DFT results

| Compound | Space group | Functional | Result |
|---|---|---|---|
| FeO4Os | P2/c, no. 13 | r2SCAN | ΔHf -1.35 eV atom⁻¹ |
| Y2Ga3 | Cmcm | r2SCAN | maximum local moment m_max 0.10 Bohr magnetons; saturation magnetic polarisation Js 0.03 T; absolute spin polarisation at the Fermi level 11 %; energy advantage of parallel spin alignment over the best alternative arrangement 9 meV per magnetic atom |
| F12Fe3Li4 | P1, no. 1 | r2SCAN+U | magnetization M 0.32 μ_B/atom |
| Ba2NbO6Tl | R-3, no. 148 | an optimally tuned hybrid (PBE-based) | tuned short-range exact-exchange mixing parameter 20.5 %; spread of the Wannier function used for tuning 1.59 Å² |
| CNCl (chlorine cyanide) | Pmmn, no. 59 | r2SCAN+rVV10 | ρ 1.78 g/cm3; energy relative to competing phases 460 meV atom⁻¹; E_coh per atom 4.29 eV atom⁻¹ |
| B4EuNi2Ru2 | P-4, no. 81 | PBE | calculated bandgap energy 0.00 eV |
| B2C7W8 | R-3m, no. 166 | r2SCAN | bulk modulus K 391 GPa |
| Rb2O2 (rubidium peroxide) | P63/mmc, no. 194 | r2SCAN | magnetization M 0.00 μ_B/atom |
| Sr2CrReO6 (strontium chromium rhenium oxide) | Fm-3m, no. 225 | r2SCAN | modulus of rigidity 98 GPa; elastic modulus 250 GPa |
| C4IrSc3 | Immm, no. 71 | PBE | magnetization M 0.00 μ_B/atom |
| Al4Ni5Si6 | I4/mmm, no. 139 | r2SCAN, from the elastic constants | longitudinal elastic wave velocity of the polycrystalline aggregate 7.29 km s⁻¹; vt (polycrystal) 3.87 km s⁻¹; ΘD (elastic) 538 K |
| Ir3Be5 | Cmmm | PBE | ρ 12.44 g/cm3; energy relative to competing phases -23 meV atom⁻¹; E_coh per atom 5.61 eV atom⁻¹; electronic density of states at the Fermi level N(EF) 0.13 per eV per atom |
| BaNiO4Pr | Cmmm, no. 65 | r2SCAN | ρ 6.98 g/cm3; energy relative to competing phases 7 meV atom⁻¹ |
| AsBe2Na2P | P4mm, no. 99 | r2SCAN | ρ 2.86 g/cm3; energy relative to competing phases 30 meV atom⁻¹; E_coh per atom 3.20 eV atom⁻¹ |
| Be3P4O13 | P1 | r2SCAN | magnetization M 0.00 μ_B/atom |
| CuF4Li | I41md, no. 109 | r2SCAN | magnetization M 0.00 μ_B/atom |
| Ca3InSnI5 | P3m1 | optB86b-vdW | ρ 4.20 g/cm3 |
| FH2O2Y | P21/m, no. 11 | r2SCAN+rVV10 | ρ 4.17 g/cm3; energy relative to competing phases -8 meV atom⁻¹; E_coh per atom 5.30 eV atom⁻¹ |
| CSb3Sc2Zr3 | P63/mcm, no. 193 | r2SCAN | ρ 6.88 g/cm3; E_coh per atom 5.42 eV atom⁻¹; electronic density of states at the Fermi level N(EF) 0.423 per eV per atom |
| B2CdTi2 | P-6m2, no. 187 | r2SCAN | magnetization M 0.00 μ_B/atom |
| Mg4O5Pd | C2/m, no. 12 | PBE | bulk modulus K 146 GPa |
| NaGdSe2 | R-3m | r2SCAN | modulus of rigidity 27 GPa; elastic modulus 66 GPa |
| AgAuLa | I4mm, no. 107 | r2SCAN | ρ 10.23 g/cm3; energy relative to competing phases 88 meV atom⁻¹; E_coh per atom 3.96 eV atom⁻¹; electronic density of states at the Fermi level N(EF) 0.50 per eV per atom |
| BaFPbPt | P4/nmm, no. 129 | r2SCAN | average volume per atom 24.8 Å³/atom |
| Co2FeCl7 | C2/m | r2SCAN+U | average volume per atom 23.1 Å³/atom |
| ordered Rb0.5Li0.5F | C2/c, no. 15 | PBE | magnetization M 0.00 μ_B/atom |
| CN3Ta4 | Pm-3m, no. 221 | r2SCAN | magnetization M 0.00 μ_B/atom |
| Bi2O3S2Sr2 | C2, no. 5 | r2SCAN | ρ 6.16 g/cm3; energy relative to competing phases 77 meV atom⁻¹; E_coh per atom 4.33 eV atom⁻¹ |
| Cl6HgRe | P312, no. 149 | HSE06 | calculated Eg^dir 2.52 eV |
| Li2FeF4 | P-1 | r2SCAN | ρ 3.45 g/cm3; energy relative to competing phases 50 meV atom⁻¹; E_coh per atom 4.41 eV atom⁻¹ |
| Be2CuNi6 | Immm, no. 71 | r2SCAN | magnetization M 0.24 μ_B/atom |
| F6MgV2 | P2, no. 3 | PBE | average volume per atom 12.0 Å³/atom |